DFT results

Crystal; Space group; Case; Functional; Remark; Result
HfAs2; Pnma, orthorhombic; DFT-r2SCAN optimised structure, b_0 < a_0 < c_0; r2SCAN with spin–orbit coupling; -; "ρλ along the a axis at constant λ 69.8 ×10⁻¹⁶ Ω m²; product of bulk resistivity and electron mean free path for current along b, with constant mean free path 109 ×10⁻¹⁶ Ω m²; ρλ along the c axis at constant λ 183 ×10⁻¹⁶ Ω m²; ρλ product (constant mean free path, from the direction-averaged conductivity) 104 ×10⁻¹⁶ Ω m²"
B2 CaCd; Pm-3m; r2SCAN structure; r²SCAN; -; ρ₀λ figure of merit in the constant-mean-free-path approximation 10.6 ×10⁻¹⁶ Ω m²
SrAu5; P6/mmm, hexagonal; relaxed using the r2SCAN functional; r²SCAN; -; "ρλ along the a axis at constant λ 17.2 ×10⁻¹⁶ Ω m²; ρλ along the c axis at constant λ 8.63 ×10⁻¹⁶ Ω m²; ρλ product (constant mean free path, from the direction-averaged conductivity) 12.9 ×10⁻¹⁶ Ω m²"
hexagonal CuSe; -; relaxed using the r2SCAN functional; HSE06; -; "ρλ along the a axis at constant λ 17.7 ×10⁻¹⁶ Ω m²; ρλ along the c axis at constant λ 110 ×10⁻¹⁶ Ω m²; ρλ product (constant mean free path, from the direction-averaged conductivity) 24.6 ×10⁻¹⁶ Ω m²"
Y2Ni2In; P4/mbm, tetragonal; relaxed using the r2SCAN functional; HSE06; -; "ρλ along the a axis at constant λ 23.0 ×10⁻¹⁶ Ω m²; ρλ along the c axis at constant λ 14.0 ×10⁻¹⁶ Ω m²; ρλ product (constant mean free path, from the direction-averaged conductivity) 18.9 ×10⁻¹⁶ Ω m²"
ScPt2Si; Cmcm, orthorhombic; r2SCAN-optimized geometry with lattice parameters a < c < b; r2SCAN with spin–orbit coupling; -; "ρλ along the a axis at constant λ 13.1 ×10⁻¹⁶ Ω m²; product of bulk resistivity and electron mean free path for current along b, with constant mean free path 35.7 ×10⁻¹⁶ Ω m²; ρλ along the c axis at constant λ 38.5 ×10⁻¹⁶ Ω m²; ρλ product (constant mean free path, from the direction-averaged conductivity) 23.0 ×10⁻¹⁶ Ω m²"
LaNiSi; I41md, tetragonal; relaxed using the r2SCAN functional; HSE06; -; "ρλ along the a axis at constant λ 17.3 ×10⁻¹⁶ Ω m²; ρλ along the c axis at constant λ 31.0 ×10⁻¹⁶ Ω m²; ρλ product (constant mean free path, from the direction-averaged conductivity) 20.3 ×10⁻¹⁶ Ω m²"
RhSn4; I41/acd; r2SCAN structure; r²SCAN; -; "ρλ along the a axis at constant λ 20.7 ×10⁻¹⁶ Ω m²; ρλ along the c axis at constant λ 26.1 ×10⁻¹⁶ Ω m²; ρλ product (constant mean free path, from the direction-averaged conductivity) 22.2 ×10⁻¹⁶ Ω m²"
ScNi4As2; P42/mnm, tetragonal; relaxed using the r2SCAN functional; PBEsol; -; "ρλ along the a axis at constant λ 24.5 ×10⁻¹⁶ Ω m²; ρλ along the c axis at constant λ 10.8 ×10⁻¹⁶ Ω m²; ρλ product (constant mean free path, from the direction-averaged conductivity) 17.2 ×10⁻¹⁶ Ω m²"
BiRe2O6; C2/c, monoclinic; r2SCAN-relaxed structure, b < c < a; r2SCAN with spin–orbit coupling; -; ρλ product (constant mean free path, from the direction-averaged conductivity) 32.7 ×10⁻¹⁶ Ω m²
L21 Pd2HfAl; -; -; RPBE; "not checked against measurements; the lattice has imaginary phonons at 295 K in one or more functionals"; ρ₀λ figure of merit in the constant-mean-free-path approximation 11.3 ×10⁻¹⁶ Ω m²
HfPdGa; P-62c, hexagonal; relaxed using the r2SCAN functional; HSE06; -; "ρλ along the a axis at constant λ 107 ×10⁻¹⁶ Ω m²; ρλ along the c axis at constant λ 21.1 ×10⁻¹⁶ Ω m²; ρλ product (constant mean free path, from the direction-averaged conductivity) 45.3 ×10⁻¹⁶ Ω m²"